formula; space group; method; result
Au2ZnAl6; Immm; DFT (r2SCAN); incompressibility 106 GPa
Mg3Ag2Au; P-3m1; DFT (r2SCAN); N(EF) 0.26 per eV per atom
RaTi(AsO4)2; C2/m; DFT (r2SCAN); formation energy -2.27 eV per atom
HfNi4Rh; F-43m; DFT (r2SCAN); "mean local plus induced spin moment per Ni atom 0.37 Bohr magnetons; mean local plus induced spin moment per Rh atom 0.38 Bohr magnetons"